Task: estimate the optB88-vdW//rev-vdW-DF2 result for the reaction CH3C(C)CHC(C)CH3* → CH3C(C)CH* + CH3CC* on Ru(0001) (remark: the same calculation in rev-vdW-DF2 missed its lab check).
Answer: activation energy from the adsorbed reactant 1.55 eV

Task: estimate the optB88-vdW//rev-vdW-DF2 result for the reaction SiHOH* → SiOH* + H* on Mo(111) (remark: the same calculation in rev-vdW-DF2 missed its lab check).
Answer: activation energy from the adsorbed reactant 0.15 eV